| Crystal | Space group | Functional | Density of states within about 0.2 eV of the Fermi level [states/eV per atom] | Shear modulus (Hill average) [GPa] | Young's modulus (Hill average) [GPa] | Elastic constant C11 [GPa] | Elastic constant C12 [GPa] | Elastic constant C13 [GPa] |
|---|---|---|---|---|---|---|---|---|
| HfTiPd2Ge4 | P4mm | DFT (r2SCAN) | 0.578 | 67.37 | 172.2 | 205.0 | 109.1 | 86.22 |